First-principles data

1. orthorhombic BaInPd [Pbcm], (210) surface: r²SCAN specific surface energy 0.62 J m-2
2. orthorhombic Ag6O4Sr [Pnna], (031) surface: r²SCAN specific surface energy 0.86 J m-2
3. cubic Co2GaSn [Fm-3m], (211) surface: r²SCAN specific surface energy 1.26 J m-2
4. triclinic Ag16Ge7MnO24 [P1], (011) surface: r²SCAN (remark: may be polar) specific surface energy 0.73 J m-2
5. monoclinic AgGaGe2Se6 [Cc], (10-1) surface: r²SCAN+rVV10 specific surface energy 0.42 J m-2
6. monoclinic In3O2Ti9 [C2/m], (201) surface: r²SCAN specific surface energy 1.68 J m-2
7. orthorhombic Fe5Ni3 [Cmmm], (110) surface: r²SCAN specific surface energy 2.48 J m-2
8. orthorhombic BReTi [Cmcm], (131) surface: r²SCAN specific surface energy 3.42 J m-2
9. cubic GeSc2Se4 [Fd-3m], (310) surface: r²SCAN+rVV10 specific surface energy 0.61 J m-2
10. orthorhombic AgTe5 [Cmcm], (001) surface: r²SCAN+rVV10 specific surface energy 0.28 J m-2
11. stannite Cu2HgSnSe4 [I-42m], (110) surface: r²SCAN+rVV10 specific surface energy 0.53 J m-2
12. orthorhombic Ge3HoNi [Cmmm], (100) surface, no spin: r²SCAN specific surface energy 1.19 J m-2
13. orthorhombic CV2Zr [Cmmm], (110) surface: r²SCAN+rVV10 specific surface energy 2.68 J m-2
14. hexagonal Ba3O9SrTa2 [P6_3/mmc], (10-11) surface: r²SCAN (remark: perhaps lowered by a distortion) specific surface energy 0.96 J m-2
15. orthorhombic Mg2RuY3 [Cmmm], (110) surface: r²SCAN specific surface energy 1.08 J m-2
16. orthorhombic Ag2BaTe2 [Pnma], (110) surface: r²SCAN specific surface energy 0.43 J m-2